{"compound": "Y2Ga3", "space_group": "Cmcm", "method": "r²SCAN+SOC", "V/N [Å³/atom]": 22}
{"compound": "Ta5Si2C7", "space_group": "R3m", "method": "r²SCAN+rVV10", "V/N [Å³/atom]": 12}
{"compound": "CsCl-type LaIn", "space_group": "Pm-3m", "method": "GGA-PBEsol", "V/N [Å³/atom]": 29}
{"compound": "Ta3MoC4", "space_group": "I4/mmm", "method": "HISS", "V/N [Å³/atom]": 11}